TS1 (aqueous Si–O cleavage by HF2⁻, Si(OH)2F-OSi(OH)3 cluster model of SiO2) (3 further explicit waters, etchant at 1 mol/L, associative path; at this point: Si-F forms and H transfer) was studied in B3LYP-D4/C-PCM, where its length of the Si–O bond to the leaving group equals 1.619 Å, its imaginary-mode frequency ν_i (magnitude) equals 195 cm^-1, its Si-F distance (forming bond) equals 2.243 Å and its angle between the forming bond and the leaving-group bond equals 85 degrees. Within ωB97X-D3(BJ), the [CH3CH2OH···cyclo-(OSiH2OSiH2)]‡ transition state on the gas-phase pathway to CH3CH2OSiH2OSiH2OH (singlet path; second reactant: a molecular model of a siloxane ring of two Si; surface modeled: silica) is found to have a Si-O distance (forming bond) of 1.83 Å and a MBO of the forming Si–O bond of 0.70. Within B3LYP-D4/C-PCM, the first transition state in the aqueous cleavage of the Si-O bond of Si(OH)2F-OSi(OH)3 (a cluster model of SiO2) by water (helped by NH3) (3 further explicit waters, etchant at 1 mol/L, associative path; at this point: Si-O forms) is found to have a length of the Si–O bond to the leaving group of 1.626 Å, an imaginary-mode frequency ν_i (magnitude) of 145 cm^-1, a Si-O distance (forming bond) of 2.262 Å and an angle between the forming bond and the leaving-group bond of 86 degrees. the first transition state in the aqueous cleavage of the Si-O bond of Si(CH3)(OH)2-OH (a cluster model of a low-k organosilicate) by HF (3 further explicit waters, etchant at 1 mol/L, associative path; at this point: Si-F forms and H transfer) was studied in B3LYP-D4/C-PCM, where its length of the Si–O bond to the leaving group equals 1.676 Å, its imaginary-mode frequency ν_i (magnitude) equals 227 cm^-1, its Si-F distance (forming bond) equals 2.217 Å and its angle between the forming bond and the leaving-group bond equals 80 degrees. the first transition state in the aqueous cleavage of the Si-O bond of Si(OH)3-OSiH3 (a cluster model of SiO2) by NH2OH (by its O) (3 further explicit waters, etchant at 1 mol/L, associative path; at this point: Si-O forms) was studied in B3LYP-D4/C-PCM, where its length of the Si–O bond to the leaving group equals 1.666 Å, its imaginary-mode frequency ν_i (magnitude) equals 126 cm^-1, its Si-O distance (forming bond) equals 2.383 Å and its angle between the forming bond and the leaving-group bond equals 175 degrees. the SiO2 model cluster Si(OSiH3)F2-OSiH3 at the second intermediate of its silicon–oxygen bond cleavage by HCl in aqueous medium (3 further explicit waters, etchant at 1 mol/L, its parts already together, associative path; at this point: adduct) was studied in B3LYP-D4/C-PCM, where its length of the Si–O bond to the leaving group equals 1.860 Å, its Si-Cl bond length (entering group) equals 2.235 Å and its new bond–leaving group bond angle equals 91 degrees. the fourth intermediate in the aqueous cleavage of the Si-O bond of Si(NH2)3-OSiH3 (a cluster model of silicon oxynitride) by water (helped by H3PO4) (3 further explicit waters, etchant at 1 mol/L, associative path; at this point: adduct) was studied in B3LYP-D4/C-PCM, where its length of the Si–O bond to the leaving group equals 1.630 Å. the first transition state in the aqueous cleavage of the Si-O bond of Si(OH)3-OSO2OH (a cluster model of SiO2 in sulfuric acid) by water (helped by H3PO4) (3 further explicit waters, etchant at 1 mol/L, associative path; at this point: Si-O forms) was studied in B3LYP-D4/C-PCM, where its length of the Si–O bond to the leaving group equals 1.714 Å, its imaginary-mode frequency ν_i (magnitude) equals 151 cm^-1, its Si-O distance (forming bond) equals 2.341 Å and its angle between the forming bond and the leaving-group bond equals 178 degrees. Within B3LYP-D4/C-PCM, the first transition state in the aqueous cleavage of the Si-O bond of Si(OH)2-O in the ring Si(OH)2O(Si(OH)2O) (a cluster model of strained SiO2) by F⁻ (3 further explicit waters, etchant at 1 mol/L, associative path; at this point: Si-F forms) is found to have a length of the Si–O bond to the leaving group of 1.685 Å, an imaginary-mode frequency ν_i (magnitude) of 123 cm^-1, a Si-F distance (forming bond) of 2.570 Å and an angle between the forming bond and the leaving-group bond of 81 degrees. the reactant complex of the gas-phase reaction Al(CH3CH(CH3)O)(CH3)2 + cyclo[OSiH2OSiH2] → Al(OSiH2OSiH2OCH(CH3)2)(CH3)2 (singlet; second reactant: a molecular model of a siloxane ring of two Si; surface modeled: silica) was studied in ωB97X-D3(BJ), where its silicon–oxygen distance for the bond that the reaction forms equals 1.73 Å and its Si-O MBO (bond formed on reaction) equals 0.79. the intermediate in the aqueous cleavage of the Si-O bond of Si(C2H5)(OH)2-OSiH3 (a cluster model of a low-k film or a silane's monolayer) by H3PO4 (3 further explicit waters, etchant at 1 mol/L, associative path; at this point: adduct) was studied in B3LYP-D4/C-PCM, where its length of the Si–O bond to the leaving group equals 1.652 Å. Within B3LYP-D4/C-PCM, the SiF3-OSi(OH)2F cluster model of SiO2 at the second transition state of silicon–oxygen bond scission by HF2⁻ in aqueous medium (3 further explicit waters, etchant at 1 mol/L, associative path; at this point: Si-F forms and H transfer) is found to have a length of the Si–O bond to the leaving group of 1.695 Å, an imaginary-mode frequency ν_i (magnitude) of 87 cm^-1, a Si-F distance (forming bond) of 2.420 Å and an angle between the forming bond and the leaving-group bond of 81 degrees. Within ωB97X-D3(BJ), the transition state of the gas-phase reaction Si(OCH3)3(CH2CH2CH3) + cyclo[CH2SiH2CH2SiH2] → Si(OCH3)2(CH2CH2CH3)(CH2SiH2CH2SiH2OCH3) (singlet path; second reactant: a molecular model of a carbosilane ring of two Si; surface modeled: a low-k organosilicate) is found to have a Si-O distance (forming bond) of 1.80 Å and a MBO of the forming Si–O bond of 0.66. Within B3LYP-D4/C-PCM, the third transition state in the aqueous cleavage of the Si-O bond of Si(OH)3-OSi(OH)3 (a cluster model of SiO2) by HF2⁻ with NH4⁺ (3 further explicit waters, etchant at 1 mol/L, its parts already together, associative path; at this point: Si-O breaks) is found to have a length of the Si–O bond to the leaving group of 2.231 Å and an imaginary-mode frequency ν_i (magnitude) of 126 cm^-1. Within B3LYP-D4/C-PCM, the second transition state in the aqueous cleavage of the Si-O bond of Si(CH3)2F-OSiH3 (a cluster model of a low-k organosilicate) by OH⁻ (3 further explicit waters, etchant at 1 mol/L, associative path; at this point: Si-O breaks) is found to have a length of the Si–O bond to the leaving group of 2.326 Å and an imaginary-mode frequency ν_i (magnitude) of 125 cm^-1. the Si(OSiH3)2(OH)-OSiH3 cluster model of SiO2 at the second transition state of silicon–oxygen bond scission by NH2O⁻ in aqueous medium (3 further explicit waters, etchant at 1 mol/L, associative path; at this point: Si-O forms) was studied in B3LYP-D4/C-PCM, where its length of the Si–O bond to the leaving group equals 1.709 Å, its imaginary-mode frequency ν_i (magnitude) equals 98 cm^-1, its Si-O distance (forming bond) equals 2.565 Å and its angle between the forming bond and the leaving-group bond equals 176 degrees. the first transition state in the aqueous cleavage of the Si-O bond of SiH3-OSiH3 (a cluster model of hydrogen silsesquioxane) by HF with H3O⁺ (3 further explicit waters, etchant at 1 mol/L, its parts already together, associative path; at this point: Si-F forms and 2 H transfers) was studied in B3LYP-D4/C-PCM, where its length of the Si–O bond to the leaving group equals 1.770 Å, its imaginary-mode frequency ν_i (magnitude) equals 177 cm^-1, its Si-F distance (forming bond) equals 2.081 Å and its angle between the forming bond and the leaving-group bond equals 180 degrees. the second transition state in the aqueous cleavage of the Si-O bond of Si(NH2)(OH)2-OSiH3 (a cluster model of silicon oxynitride) by water (3 further explicit waters, in pure water, associative path; at this point: Si-O breaks) was studied in B3LYP-D4/C-PCM, where its length of the Si–O bond to the leaving group equals 2.667 Å and its imaginary-mode frequency ν_i (magnitude) equals 96 cm^-1. Within B3LYP-D4/C-PCM, the first intermediate in the aqueous cleavage of the Si-O bond of Si(CH=CH2)(OH)2-OSiH3 (a cluster model of a low-k film or a silane's monolayer) by HF (3 further explicit waters, etchant at 1 mol/L, associative path; at this point: adduct) is found to have a length of the Si–O bond to the leaving group of 1.796 Å, a Si-F bond length (entering group) of 1.764 Å and a new bond–leaving group bond angle of 175 degrees. Within B3LYP-D4/C-PCM, the third transition state in the aqueous cleavage of the Si-O bond of SiF3-OAs(OH)2 (a cluster model of arsenic-doped oxide) by H3PO4 (3 further explicit waters, etchant at 1 mol/L, associative path; at this point: H transfer) (remark: a structure keeps a stray imaginary mode) is found to have a length of the Si–O bond to the leaving group of 1.832 Å and an imaginary-mode frequency ν_i (magnitude) of 583 cm^-1. the second intermediate in the aqueous cleavage of the Si-O bond of Si(OSiH3)2(NH2)-OSiH3 (a cluster model of silicon oxynitride) by acid hydrolysis with H3O⁺ (3 further explicit waters, etchant at 1 mol/L, associative path; at this point: adduct) was studied in B3LYP-D4/C-PCM, where its length of the Si–O bond to the leaving group equals 1.754 Å. the gas-phase reaction SiCl3(CH2CH2CH3) + Si(OOH)(OSiH3)3 → Si(OSiH3)3(OOSiCl2(CH2CH2CH3)) + HCl (second reactant: a molecular model of a hydroperoxide; surface modeled: silica) was studied in ωB97X-D3(BJ), where its length of the new silicon–oxygen bond in the first reaction product equals 1.67 Å, its MBO(Si–O) for the new bond in the first product equals 1.06, its Hirshfeld (stockholder) charge on the silicon atom at the site of reaction in the first product equals 0.41 e, its length of the newly formed H–Cl bond in the second product equals 1.28 Å and its Mayer bond order between the newly bonded H and Cl atoms in the second product equals 0.99. the gas-phase reaction Si(CH3)2(N(CH3)2)2 + Si(OCH3)(OSiH3)3 → Si(CH3)2(OCH3)(N(CH3)2) + Si(OSiH3)3(N(CH3)2) (second reactant: a molecular model of a methoxy group; surface modeled: silica) was studied in ωB97X-D3(BJ), where its length of the new silicon–oxygen bond in the first reaction product equals 1.66 Å, its MBO(Si–O) for the new bond in the first product equals 1.13, its Si Hirshfeld charge (first product) equals 0.45 e, its length of the newly formed Si–N bond in the second product equals 1.69 Å, its Mayer bond order between the newly bonded Si and N atoms in the second product equals 1.21 and its Hirshfeld charge of the reaction-site Si atom in the second product equals 0.57 e. the second transition state in the aqueous cleavage of the Si-O bond of Si(OH)3-OSO2OH (a cluster model of SiO2 in sulfuric acid) by acid hydrolysis with H3O⁺ (3 further explicit waters, etchant at 1 mol/L, associative path; at this point: Si-O breaks and H transfer) was studied in B3LYP-D4/C-PCM, where its length of the Si–O bond to the leaving group equals 1.943 Å and its imaginary-mode frequency ν_i (magnitude) equals 324 cm^-1.